Crystal; Space group; Case; Functional; Remark; Result
AgNiMg₂; P4/mmm; -; PET-OMat-S (machine-learned potential); -; "elastic stiffness coefficient c44 54.38 GPa; Poisson's ratio (Hill) 0.329; v_L (polycrystal) 4.501 km s⁻¹; polycrystalline shear wave velocity 2.270 km s⁻¹; Debye temperature from elastic constants 299.3 K"
T′-lanthanum cuprate; -; Te-for-Cu substitution (Te_Cu), substituted fraction x = 1/5; r2SCAN+D3(BJ)-ATM; doubtful: the average over energy may be far from the value at the Fermi level itself, and can even change the other way; near-Fermi-level density of states (DOS, window half-width ≈ 0.4 eV) 0.149 states/eV per atom
2H-CuScO₂; P6₃/mmc; Fe-for-Cu substitution (Fe_Cu), substituted fraction x = 1/8; vdW-DF2; -; "total spin moment per cell 2.999 Bohr magnetons; highest spin magnetic moment among all atomic sites 2.801 Bohr magnetons"
CdBeSe₂; I4̄2d; neutral Cd monovacancy (V_Cd), 32-atom host supercell; mTASK; -; "calculated largest energy gap near the Fermi level 2.716 eV; calculated highest occupied to lowest unoccupied eigenvalue gap 0.389 eV"
Bi₃Y₄PS₄; I4̄2m; -; r2SCAN; -; "ρ 6.595 g/cm^3; average nearest-neighbour interatomic distance 2.789 angstrom; cell length a 5.768 angstrom; unit cell dimension c 17.28 angstrom; mean bond length at the Bi site for 4-fold coordination 2.884 angstrom; mean bond length at the P site for 4-fold coordination 2.884 angstrom"
Zr2MoRh; P4/mmm; Pb substituting for Mo, 1 in 8; r2SCAN+SOC; doubtful: it includes the strain energy of another functional's geometry; substitutional energy -0.07 eV
Ru₆Mn₃CrNb₂; C2/m; -; HSE06; doubtful: it includes the strain energy of another functional's geometry; ΔE_f -0.21 eV/atom
SnGa₄Zn₃Ca₂; P4̄m2; neutral Sn on the Ca site (Sn_Ca), 30-atom host supercell; HSE06; -; near-Fermi-level density of states (DOS, window half-width ≈ 0.4 eV) 0.203 states/eV per atom
Ga6Te4SeS; Cm; sheet, 2 layers; r2SCAN+D3(BJ); -; average electron effective mass 0.35 m₀
MgIr8; I4/mmm; (100) surface, 8.2 Å film; MVS; -; near-Fermi-level density of states (DOS, window half-width ≈ 0.2 eV) 1.079 states/eV per atom
MgCu2SiS2Te2; Fmm2; -; HSE06; -; "ρ 4.504 g/cm^3; average nearest-neighbour interatomic distance 2.340 angstrom; cell length a 8.110 angstrom; unit cell dimension b 8.235 angstrom; unit cell dimension c 11.01 angstrom; mean bond length at the Te site for 4-fold coordination 2.607 angstrom"
Sc₅Ge₃; P6₃/mcm; Zr-for-Sc substitution (Zr_Sc) (8-fold site), substituted fraction x = 1/20; HSE06; -; near-Fermi-level density of states (DOS, window half-width ≈ 0.4 eV) 0.441 states/eV per atom
Ag2CdGeSe3Te; Cm; (010) surface, 4.2 Å film; r2SCAN; -; IP 5.83 eV
Hf3TiCr2Ir2; I4mm; -; MACE-MPA-0 (machine-learned potential); -; "polycrystalline shear wave velocity 2.123 km s⁻¹; Debye temperature from elastic constants 278.6 K"
Pt₂ZrHfS₈; P2/m; -; rev-vdW-DF2; -; cell volume per atom 20.4 Å³/atom
Ba4CuAgO8; Cmmm; -; OFR2; doubtful: it includes the strain energy of another functional's geometry; ΔH_mix relative to Ba₂CuO₄ (I4/mmm) and Ba₂AgO₄ (I4/mmm) -0.302 meV atom⁻¹
OsTaSb; F4̄3m; -; PET-MAD-S 1.6+D3(BJ) (machine-learned potential); -; cell volume per atom 19.5 Å³/atom
Pt3Au; P4/mmm; (110) surface, 7.9 Å film; HSE06; -; workfunction 5.50 eV
BaTl2MoWO8; R3m; -; HSE06; -; "ρ 6.502 g/cm^3; average nearest-neighbour interatomic distance 1.995 angstrom; cell length a 6.188 angstrom; unit cell dimension c 22.04 angstrom; mean bond length at the Mo site for 4-fold coordination 1.760 angstrom; mean bond length at the W site for 4-fold coordination 1.780 angstrom"
InCuCoSc; F4̄3m; (110) slab, 6.6 Å thick film; r2SCAN; -; "near-Fermi-level density of states (DOS, window half-width ≈ 0.2 eV) 0.425 states/eV per atom; spin polarisation in the vicinity of the Fermi level -5.82 %; highest spin magnetic moment among all atomic sites 1.491 Bohr magnetons"
VTiN; P4/nmm; -; PBEsol; -; near-Fermi-level density of states (DOS, window half-width ≈ 0.4 eV) 0.497 states/eV per atom
Sr3Zn3Al; P-1; neutral Zn vacancy (next to 2 Zn), 28-atom cell; rev-vdW-DF2; -; near-Fermi-level density of states (DOS, window half-width ≈ 0.4 eV) 0.733 states/eV per atom
beta-CdUO₄; -; neutral O monovacancy (V_O) (3-fold site), 24-site supercell, all Δμ = 0 relative to the elemental phases; MACE-MPA-0 (machine-learned potential); -; E_form 3.49 eV
SnHfMg₂O₆; R3; neutral Mg monovacancy (V_Mg) (site 2 of 2), 40-atom host supercell; rev-vdW-DF2; -; "total spin moment per cell 2 Bohr magnetons; highest spin magnetic moment among all atomic sites 0.261 Bohr magnetons"
ScZrSnC; P-6m2; -; PBEsol; -; bulk modulus 119 GPa
Cr2Co; I4/mmm; neutral Co vacancy, 27-atom cell, Co-rich; HSE06; doubtful: it includes the strain energy of another functional's geometry; E_form 2.18 eV
Zn₂Cd₃MgS₆; -; (10-10) film, ~12 Å thick ({11-20} of the parent hexagonal lattice); HSEsol; -; IP 6.87 eV
ordered W₀.₂Mo₀.₈Ge₂; Fmmm; (010) slab, 8.2 Å thick film; PBEsol; -; near-Fermi-level density of states (DOS, window half-width ≈ 0.2 eV) 0.696 states/eV per atom
Zn₂Rh₃Ba; P6/mmm; -; BEEF-vdW; -; cell volume per atom 19.0 Å³/atom
HgCu₂SiSTe₃; Cm; In-for-Hg substitution (In_Hg), substituted fraction x = 1/4; BEEF-vdW; -; substitutional energy -0.23 eV
Mg2Pd9Au; P4/mmm; neutral Mg-on-Pd antisite (site 1 of 4), 24-atom cell; MS0; -; near-Fermi-level density of states (DOS, window half-width ≈ 0.4 eV) 0.767 states/eV per atom
In₂Pt₈Ni₅Fe; Fmmm; -; HSE06; -; magnetization M 0.66 μB per atom